Computed values

Crystal  Symmetry  Case  Method  Remark  Result
(Al, P) co-doped anatase TiO2 (1 Al_Ti + 1 P_Ti in 16 f.u.)  -  lowest arrangement found, stress-free, space group P1  DFT-PBEsol  not checked against measurements  lowest zone-centre optical mode frequency (48-atom cell, LO–TO splitting neglected) 56 1/cm; maximum zone-center optical frequency ω_max for the 48-atom cell excluding LO-TO splitting 1035 1/cm
gallium zinc oxide (amorphous, 1 Ga per 2 Zn)  -  Zn atom (neighbours O at 1.85, 1.94 and 2.09 Å; H at 1.83 Å; nearest metal Zn at 2.69 Å; 1.83 Å from the defect) at an O vacancy holding two H (charge +2; as one H on metal and a hydroxyl; the missing O was bonded to 1 Ga and 3 Zn; nearest metals Ga at 1.9 Å, Zn at 1.9 Å, Zn at 2.1 Å, Zn at 2.8 Å and Zn at 3.3 Å)  LAK ΔSCF on r2SCAN geometries  not checked against measurements; a learned potential made the glass; without the cell's charged background, about 0.2 eV higher per unit of positive charge  Zn 2p core-level binding energy shift relative to the Zn average in the defect-free film 0.51 eV
As6Ir7Mg4  Im-3m  r2SCAN structure  DFT-r2SCAN  -  ρλ at constant λ 26.0 ×10⁻¹⁶ Ω m²
the aqueous cleavage of the Hf-O bond of Hf(OH)2F-OHf(OH)3 (a cluster model of HfO2) by H3PO4  -  3 further explicit waters, etchant at 1 mol/L, a path on which the metal first binds the new group  ωB97M-V/SMD//B3LYP-D4  this method missed its lab check; the change with temperature is unreliable; the metal has fewer neighbors than in many solids, so may react far more easily than its film; the metal may hold too few waters; ωB97M-V's barriers on metals are below measured ones; forms with a further bridge, which can be much lower, were left out  Gibbs free energy barrier at 80 °C (largest rise from the reactants or any preceding minimum) 73.0 kJ mol⁻¹; decadic logarithm of the Eyring–Polanyi rate per bond in s⁻¹ at 80 °C with etchant at 1 mol dm⁻³ 2.1; Gibbs free energy barrier at 160 °C (largest rise from the reactants or any preceding minimum) 72.8 kJ mol⁻¹; decadic logarithm of the Eyring–Polanyi rate per bond in s⁻¹ at 160 °C with etchant at 1 mol dm⁻³ 4.2
gas-phase reaction Si(CH3)3(N(CH3)2) + Si(OH)2(OSiH3)2 → Si(CH3)3(OSi(OH)(OSiH3)2) + HN(CH3)2  -  second reactant: a molecular model of a geminal silanol; surface modeled: silica  ωB97X-D3(BJ)  -  interatomic distance R(Si-O) of the newly created bond in the first product 1.67 Å; Mayer bond order of the new Si-O bond in the first product 1.02; Hirshfeld atomic charge of the silicon at the reaction centre in the first product 0.46 e; length of the newly formed H–N bond in the second product 1.01 Å; Mayer bond order (MBO) of the newly formed H–N bond in the second product 0.98
Cl12Sc7  R-3  -  RPBE//rev-vdW-DF2  not checked against measurements; has imaginary modes; its phonons are doubtful; open d shells are described poorly without a U  harmonic formation enthalpy at 298 K relative to solid Sc and gaseous Cl2 at 1 bar -1.664 eV/atom
LiIr3  Imm2  r2SCAN structure, axes a < c < b  DFT-HSE06  -  ballistic conductance per unit area across the (111) plane 1.08 ×10¹⁵ S/m²
amorphous In2O3  -  O atom (neighbours In at 2.05 Å (which has 5 O), In at 2.09 Å (5 O), In at 2.17 Å (5 O); 2.78 Å from the defect) at an O vacancy (charge +2; the missing O was bonded to 4 In; nearest metals In at 2.1 Å, In at 2.2 Å, In at 2.9 Å, In at 3.0 Å and In at 3.9 Å)  HSE06 on r2SCAN geometries  such values missed their lab check; a learned potential made the glass  ¹⁷O quadrupole coupling constant (C_Q) 3.66 MHz; asymmetry ηQ of the quadrupole coupling tensor 0.11
low quartz (O2Si)  -  fluorine interstitial defect next to a carbon substitutional on oxygen, in its lowest form at each charge  DFT-HSE06  not checked against measurements  algebraically smallest eigenvalue of Pij, the elastic dipole tensor, in the -1 charge state with EF at the valence-band edge (positive if the crystal expands) 0.6 eV; intermediate principal double-force moment of the defect (elastic dipole, positive = expansive), charge -1, Fermi level at the top of the valence band 2.0 eV; highest elastic dipole principal value for the defect with charge -1, Fermi level at the top of the valence band (expansion positive) 8.8 eV
o-HfO2  Pca2_1  oxygen vacancy next to a nitrogen substitutional on oxygen, charge 0, spin 1/2, on the O site with 3 Hf at a mean 2.10 Å and the O site with 4 Hf at a mean 2.18 Å, about C1 symmetry, nucleus: Hf with 6 O at 2.10 to 2.21 Å, with the most spin  PBEsol on HSE06 geometries  the electron may be partly the host's own  integrated spin magnetization in the atom's Voronoi volume 0.264 electrons
4H-CSi  -  aluminum substitutional on carbon, 4H polytype, charge +4, Cs symmetry  HSE06 at r2SCAN's lattice  -  d_min(Al–C) at the defect (96-atom host supercell, 1 k-point) 1.990 Å
the aqueous equilibrium [VO(O2)(OH)2]⁻ + H2O2 ⇌ [VO(O2)2(H2O)]⁻ + H2O  -  ligand, in any protonation state: peroxide  r2SCAN-D4/SMD//B3LYP-D4 with 12 explicit outer waters  not checked against measurements, and ωB97M-V/SMD's mean absolute error on binding constants is 1.8 log units  decimal logarithm of the equilibrium constant K at 25 °C 10.7
pristine Ru(0001)  -  O atom (in O2Ru; bonded to Ru, and to Ru of the surface) of reacted RuO4 (split into O2Ru (on Ru) and 2 × O (on Ru)), coverage 0.99 per nm²  RPBE ΔSCF on r2SCAN+rVV10 geometries  its lab check passed, but had no case like this; other products may be lower  binding energy Eb of the oxygen 1s level with respect to the Fermi energy after calibration to one experimental line 529.71 eV
Al2O3/SiO2 gate stack on Si(001)  -  mean line of the regular Al atoms inside the amorphous Al2O3 in a stack  PBEsol ΔSCF on HSE06 geometries  one small model of the interface  Al 2p core-electron binding energy (CEBE) from the Si VBM, anchored to one measured line 75.62 eV
AsIn  -  palladium interstitial defect, with the pure elements as reservoirs  rev-vdW-DF2 with HSE06 band edges  a lower state may be missing; not checked against measurements  midgap formation energy 0.86 eV; equilibrium charge state for a mid-gap Fermi level 0.00 e
H-capped Si(111) (every first-layer Si bearing a single H)  -  ordered monolayer of the alkene C13H26 (Si-H* + R-CH=CH2 → Si-CH2CH2R*, R = undecyl), 3.91 molecules per nm², 2 per cell  rev-vdW-DF2  not checked against measurements  monolayer formation energy per molecule from the uncoated substrate and the vapor (negative values favorable) -2.25 eV; grafting energy per unit area from the vapour onto the ungrafted surface (negative = favourable) -8.8 eV/nm²
gaseous AlMe(AsH3)  -  name: (arsine)(methyl)aluminium  CCSD(T)//ωB97X-D3(BJ)  not checked against measurements  first vertical ionization energy 7.28 eV; first adiabatic ionization energy 6.82 eV
W  Im-3m  free-standing 0.62 nm diameter [100] nanowire, 6 atoms per repeat, 300 K, current along the wire  DFT-r2SCAN  not checked against measurements; very sensitive to the Fermi level  ballistic conductance Gb with EF shifted by -0.2 eV 9.15 G₀; ballistic conductance Gb with EF shifted by -0.1 eV 8.02 G₀; ballistic conductance Gb with EF shifted by +0.1 eV 1.77 G₀; ballistic conductance Gb with EF shifted by +0.2 eV 1.95 G₀
amorphous mixed oxide of indium, gallium and zinc in the atomic proportions 1:1:2  -  In atom (bonded to 6 O at 2.10 to 2.28 Å), defect-free, quenched sample 3  DFT-r2SCAN  such values missed their lab check, which had only other elements; a learned potential made the glass  ¹¹⁵In quadrupolar coupling constant C_Q -128 MHz; asymmetry ηQ of the quadrupole coupling tensor 0.87
NH3 + Si(OH)3(OSiH3) → Si(OH)3(NH2) + SiH3(OH) (in water)  -  undissociated molecules at 1 mol/L in pure water, no explicit solvent  ωB97M-V/C-PCM//B3LYP-D4  checked against only a few measurements  ΔG_rxn at 25 °C 55.4 kJ mol⁻¹
the aqueous reaction HF + Ga(OH)2(OGaF(OH)(H2O))(H2O) → GaF2(OH)(H2O) + Ga(OH)3(H2O)  -  undissociated molecules at 1 mol/L in pure water, no explicit solvent  ωB97M-V/C-PCM//B3LYP-D4  checked against only a few measurements  ΔG_rxn at 25 °C 10.5 kJ mol⁻¹
isolated Sn_ad on θ-TaN(0001) (clean, Ta termination)  -  unreacted with the surface  r2SCAN+rVV10  this method missed its lab check; the program warned about an electronic state; the slab's magnetism may be an artefact  E_bind vs. free atom (> 0 if bound) 4.74 eV
clean α-Al2O3(0001)  -  Hf atom (in Cl2Hf; bonded to 2 Cl, and to 4 O of the surface) of the adsorbed product of the step HfCl3* → HfCl2* + Cl* (earlier: HfCl4 dissociates at its bond to Cl), coverage 0.73 per nm²  HSE06 ΔSCF on r2SCAN+rVV10 geometries  not checked against measurements; the product may have lower forms; less sure for a transition metal in a compound  ΔEB(Hf 4f7/2) relative to Hf bound to 4 Cl in HfCl4(g) -1.73 eV
NiSi  Pnma  Pd migration by the interstitial mechanism, axes b < a < c  optB86b-vdW on r2SCAN geometries  not checked against measurements  migration barrier Em (∥ [010]) 2.49 eV; in-plane migration barrier, (100) plane 2.59 eV; migration energy for three-dimensional diffusion 2.67 eV; E_sol of Pd at the highest saddle point (μ_Pd = E_bulk) 3.23 eV; ΔE (true interstitial − most stable form, on a host atom's site) 1.57 eV; interstitial migration energy Em along a path that never takes a substitutional site 1.51 eV
polar orthorhombic (Pca21) ZrO2 with Si on 6.25% of the cation sites  -  (001) film at -3% biaxial strain, one quasi-random Zr30Si2O64 cell, lowest unconstrained path found for polarization reversal in 32 formula units  r2SCAN+rVV10  -  saddle-point volume per cation site 32.52 Å^3; calculated VBM–CBM gap (at the transition state) 4.2 eV
aqueous Nb-O scission with F⁻ as the etching species (NbO(OH)2-ONbO(OH)2 cluster for Nb2O5)  -  3 further explicit waters, etchant at 1 mol/L, a path on which the metal first binds the new group  LC-ωPBE-D3(BJ)/SMD//B3LYP-D4  this method missed its lab check; the metal has fewer neighbors than in many solids, so may react far more easily than its film; the metal may hold too few waters; ωB97M-V's barriers on metals are below measured ones; forms with a further bridge, which can be much lower, were left out  Gibbs free energy barrier at 25 °C (largest rise from the reactants or any preceding minimum) 50.9 kJ mol⁻¹; decadic logarithm of the Eyring–Polanyi rate per bond in s⁻¹ at 25 °C with etchant at 1 mol dm⁻³ 3.9
otherwise H-covered Si(110)  -  reaction F* + H* → HF(g) (recombinative desorption) at two bonded surface atoms (Si-F and Ge-H), 1.25 nm² cell  transition-state theory on r2SCAN+rVV10  this method missed its lab check on barriers; the products lie above the transition state  log₁₀(k/s⁻¹) for barrier crossing at 400 °C -7.1; log₁₀(k/s⁻¹) for barrier crossing at 600 °C -2.4; log₁₀(k/s⁻¹) for barrier crossing at 800 °C 0.6; log₁₀(k/s⁻¹) for barrier crossing at 1000 °C 2.6
gaseous Si(nPr)(OMe)2  -  name: dimethoxo(propyl)silicon  ωB97X-D3(BJ)  -  min. Hirshfeld spin population of one OCH3 group 0.09; highest net spin population on one methoxy moiety from Hirshfeld partitioning 0.10
Ce-substituted ZrO2 (monoclinic, P21/c) with a Ce cation fraction of 6.25%  -  clamped to the polar phase's (001) plane at +3% biaxial strain, in its own lowest orientation, one quasi-random Zr30Ce2O64 cell  HSE06 on r2SCAN+rVV10 geometries  not checked against measurements  calculated VBM–CBM gap (counting any defect levels) 4.1 eV
system of two uncharged Cd atoms in free space  -  lowest electronic state found, classical scattering by the repulsive part of the potential, Cd striking Cd at rest, by laboratory energy  scalar-relativistic r2SCAN  not checked against measurements  nuclear stopping power per unit atomic number density at 200 eV 545 eV Å²; nuclear stopping power per unit atomic number density at 600 eV 1050 eV Å²; nuclear stopping power per unit atomic number density at 2000 eV 1940 eV Å²; nuclear stopping power per unit atomic number density at 6000 eV 3200 eV Å²
Ge  Fd-3m  in tension along [210], other stresses relaxed  DFT-r2SCAN  -  lowest normal-mode frequency of a small supercell at tensile strain ε = 17.5% (centre-of-mass translations omitted, negative for an unstable mode) 1.99 THz
one H2 molecule on free-standing monolayer h-BN with a ten-atom hole (two fused rings) whose 8 rim atoms each carry one H  -  the relaxed defect's two sides differ, and one is called the upper  transition-state theory on r2SCAN+rVV10  not checked against measurements; rough, by a factor of ten or more; no tunnelling  log10(k/s⁻¹) for crossing the permeation barrier, per pore, from the gas at 1 bar and 25 °C 6.0; log10(prefactor/s⁻¹) for single-pore barrier crossing from the gas (p = 1 bar, T = 25 °C) 6.9; log10(k/s⁻¹) for crossing the permeation barrier, per pore, from the gas at 1 bar and 400 °C 7.1; log10(prefactor/s⁻¹) for single-pore barrier crossing from the gas (p = 1 bar, T = 400 °C) 7.5